Computed values

formula & case & functional & remark & result \\
\hline
amorphous SiO2 with 4.1 OH groups/nm² & Si atom (in ClH2OSi; bonded to H, O and Cl, and to O of the surface) of the adsorbed product of the step O-SiHCl2* + H2O → O-SiHCl(OH)* + HCl (earlier: SiHCl3 binds at O-H and loses Cl as HCl), coverage = 0.69/nm2 & HSE06 ΔSCF on r2SCAN+rVV10 geometries & not checked against measurements; one small patch, and a learned potential made the glass; the surface is metastable, as it has a lower form; the product may have lower forms & ΔBE(Si 2p3/2) vs. Si bonded to H and 3 Cl in SiHCl3(g) -1.00 eV \\
bare Cu(111) surface & Si atom (bonded to 3 H, and to 2 Cu of the surface) of intact adsorbed Si2H6, coverage = 1.14/nm2 & RPBE ΔSCF on r2SCAN+rVV10 geometries & not checked against measurements; partly dissociated, with a bond stretched by over 18%; at best metastable, as a reacted form is lower & Si 2p3/2 XPS chemical shift vs. Si bonded to 3 H and Si in Si2H6 vapor with the adsorbate-free substrate's work function added -2.13 eV \\
(0001) face of beta-Si3N4 bearing 6.0 NH2 and 6.0 NH species per square nanometre & Si atom (in SiH2; bonded to 2 H, and to N of the surface) of the adsorbed product of the step N-SiH3* + H → N-SiH2* + H2 (earlier: SiH3(NiPr2) binds at N-H and loses NiPr2 as HNiPr2), coverage = 0.67/nm2 & PBEsol ΔSCF on r2SCAN+rVV10 geometries & not checked against measurements; the product may have lower forms; less sure, as electrons probably drifted into a level that the hole pulls down & Si 2p3/2 CLS (reference: Si bonded to 3 H and N in SiH3(NiPr2) gas) -1.76 eV \\
bare Ru(0001) surface & Si atom (bonded to O and 3 C) of intact adsorbed SiMe3(OH), coverage = 0.99/nm2 & r2SCAN ΔSCF on r2SCAN+rVV10 geometries & not checked against measurements; the hole is probably overscreened in this small cell & core-level Si 2p3/2 binding-energy shift (relative to Si bonded to O and 3 C in gaseous SiMe3(OH), after adding the adsorbate-free surface's work function) -0.17 eV; final-state (screening) part of the Si 2p3/2 shift (relative to Si bonded to O and 3 C in gaseous SiMe3(OH), after adding the adsorbate-free surface's work function) -1.80 eV \\